clean (10-10) facet of AlN, ordered monolayer of the alcohol C8H18O (R-OH → RO* + H*, R = octyl, H* on a surface anion), Γ = 3.24 molecules nm⁻², 1/cell by rev-vdW-DF2 (remark: this kind of calculation missed its lab check; such changes were mostly too negative) → coating-induced work function change Δφ from the vacuum level shift under flat-band conditions 0.08 eV
bare rutile SnO2(110), ordered monolayer of the sulfonic acid C10H5F17O3S (R-SO3H → RSO3* + H*, R = 1H,1H,2H,2H-perfluorodecyl, H* on a surface anion), 2.33 molecules per nm², 1 per cell by optB88-vdW on rev-vdW-DF2 geometries (remark: this kind of calculation missed its lab check; sensitive to the slab's thickness; such changes were mostly too negative) → coating-induced work function change Δφ from the vacuum level shift under flat-band conditions -0.85 eV
(111) face of bare iridium, ordered monolayer of the amine C4H11N (R-NH2 → RNH2*, R = butyl), Γ = 4.49 molecules nm⁻², 2/cell by r²SCAN+rVV10 on rev-vdW-DF2 geometries (remark: this kind of calculation missed its lab check; such changes were mostly too negative) → work function change upon coating -3.41 eV
bare Al(111), ordered monolayer of the thiol C8H18S (R-SH → RS* + ½ H2, R = octyl), 4.15 molecules per nm², 2 per cell by rev-vdW-DF2 (remark: this kind of calculation missed its lab check; such changes were mostly too negative; a thicker slab binds a little more weakly) → work function change upon coating -0.89 eV
pristine m-ZrO2(001), ordered monolayer of the sulfonic acid C8H18O3S (R-SO3H → RSO3* + H*, R = octyl, H* on a surface anion), Γ = 2.48 molecules nm⁻², 2/cell by optB88-vdW on rev-vdW-DF2 geometries (remark: this kind of calculation missed its lab check; such changes were mostly too negative; the surface may rebuild to a lower form; includes a rearrangement of the surface) → coating-induced work function change Δφ from the vacuum level shift under flat-band conditions -1.05 eV
bare Cu(110), ordered monolayer of the phosphonic acid C4H11O3P (R-PO(OH)2 → RPO3H* + ½ H2, R = butyl), 3.19 molecules per nm², 2 per cell by r²SCAN+rVV10 on rev-vdW-DF2 geometries (remark: this kind of calculation missed its lab check; such changes were mostly too negative; a thicker slab binds a little more weakly) → work function change upon coating -0.94 eV
(0001) face of bare ruthenium, ordered monolayer of the carboxylic acid C7H5F9O2 (R-COOH → RCOO* + ½ H2, R = 1H,1H,2H,2H-perfluorohexyl), Γ = 2.65 molecules nm⁻², 1/cell by optB88-vdW on rev-vdW-DF2 geometries (remark: this kind of calculation missed its lab check; such changes were mostly too negative; noisy by about 0.05 eV) → work function change upon coating -0.76 eV
clean (100) facet of TiN, ordered monolayer of the phosphonic acid C12H24F3O3P (R-PO(OH)2 → RPO3H* + ½ H2, R = 12,12,12-trifluorododecyl), Γ = 3.2 molecules nm⁻², 2/cell by optB88-vdW on rev-vdW-DF2 geometries (remark: this kind of calculation missed its lab check; such changes were mostly too negative; noisy by about 0.05 eV) → work function change upon coating 1.52 eV
Si(111), with one OH on each top Si atom, ordered monolayer of the aminosilane C16H37NSi (O-H* + R-SiMe2(NMe2) → O-SiMe2R* + HNMe2, R = dodecyl), Γ = 2.61 molecules nm⁻², 1/cell by r²SCAN+rVV10 on rev-vdW-DF2 geometries (remark: this kind of calculation missed its lab check; such changes were mostly too negative) → coating-induced work function change Δφ from the vacuum level shift under flat-band conditions -0.17 eV
(111) face of bare platinum, ordered monolayer of the carboxylic acid C13H10O2 (R-COOH → RCOO* + ½ H2, R = biphenyl-4-yl), Γ = 4.28 molecules nm⁻², 2/cell by BEEF-vdW on rev-vdW-DF2 geometries (remark: this kind of calculation missed its lab check; such changes were mostly too negative) → work function change upon coating -2.17 eV
clean (10-10) facet of GaN, ordered monolayer of the sulfonic acid C18H38O3S (R-SO3H → RSO3* + H*, R = octadecyl, H* on a surface anion), Γ = 4.06 molecules nm⁻², 2/cell by optB88-vdW on rev-vdW-DF2 geometries (remark: this kind of calculation missed its lab check; such changes were mostly too negative) → coating-induced work function change Δφ from the vacuum level shift under flat-band conditions -0.09 eV
clean rutile GeO2(110) slab, ordered monolayer of the phosphonic acid C6H7O3P (R-PO(OH)2 → RPO3H* + H*, R = phenyl, H* on a surface anion), Γ = 4.2 molecules nm⁻², 3/cell by BEEF-vdW on rev-vdW-DF2 geometries (remark: this kind of calculation missed its lab check; sensitive to the slab's thickness; such changes were mostly too negative; not every molecule is bonded to the surface; protons moved, so the layer isn't quite the equation's product) → coating-induced work function change Δφ from the vacuum level shift under flat-band conditions -3.01 eV